DFT results

Compound  Space group  Functional  Result
Cr5Ir  Cmmm  DFT-r2SCAN  interband ε2 (3 eV) 20; interband ε2 (5 eV) 13
La2MnSnSe5  Cmc21  r2SCAN+rVV10  electron density of states mass 1.3 m_e; effective density of conduction states at 300 K 3.8e+19 per cm³; distance to the next conduction band of its spin 0.39 eV; hole mass 0.90 m_e; hole density of states mass 1.1 m_e; effective density of valence states at 300 K 3.1e+19 per cm³
Ni2IrPt  R-3m  DFT-r2SCAN  electrons per atom (filled shells, Ni 3d) 8.7; band centre from the Fermi level (filled shells, Ni 3d) -2.16 eV; electrons per atom (filled shells, Ir 5d) 8.0; band centre from the Fermi level (filled shells, Ir 5d) -3.73 eV; electrons per atom (filled shells, Pt 5d) 9.0; band centre from the Fermi level (filled shells, Pt 5d) -3.96 eV
Pd2PbBi  Cm  DFT-r2SCAN  plasma frequency 4.05 eV; rms Fermi velocity 6.23 ×10⁵ m/s; resistivity times mean free path 20.0 ×10⁻¹⁶ Ω m²; lowest plasma frequency 3.37 eV; highest plasma frequency 4.51 eV; resistivity times mean free path along best axis 17.1 ×10⁻¹⁶ Ω m²